DFT results

crystal; space group; case; theory; ionization potential [eV]
hexagonal La3CuSnSe7; P6_3; (10-10) slab, outermost layer a half-occupied layer of Cu, subsurface Se, from the bulk band edges; HSE; 5.71
Mg2Ti3O8; C2/m; (110) surface, ending in O over O and MgTi, from the bulk band edges; HSE; 7.93